DFT results

r²SCAN on r²SCAN+rVV10 geometries predicts that reacted atomic S (turned into SH (with H from the slab, on Si)) on Si(111) with a full monolayer of H, one bound to each top Si atom (adsorbed at an areal density of 0.87/nm²) (remark: other products may be lower) has a ΔVL on adsorption with respect to the adsorbate-free substrate of 0.09 eV.

r²SCAN on r²SCAN+rVV10 geometries gives intact adsorbed NF3 on bare monoclinic-phase HfO2 (001) substrate (adsorbed at an areal density of 0.95/nm²) (remark: the surface is metastable, as it has a lower form; at best metastable, as a reacted form is lower) a ΔVL on adsorption with respect to the adsorbate-free substrate of -0.53 eV.

r²SCAN on r²SCAN+rVV10 geometries predicts that reacted SiMe3Cl (split into C3H9Si (on O) and Cl (on Al)) on bare amorphous Al2O3 (coverage 0.90 per nm²) (remark: one small patch, and a learned potential made the glass; other products may be lower) has a ΔVL on adsorption with respect to the adsorbate-free substrate of -0.30 eV.

r²SCAN on r²SCAN+rVV10 geometries gives intact adsorbed WF6 on AlN (10-10) face with all top aluminum sites singly occupied by OH and all top nitrogen sites singly occupied by hydrogen (adsorbed at an areal density of 1.08/nm²) (remark: the surface is metastable, as it has a lower form; partly dissociated, with a bond stretched by over 18%; at best metastable, as a reacted form is lower; a bond of the surface opens) a ΔVL on adsorption with respect to the adsorbate-free substrate of 0.79 eV.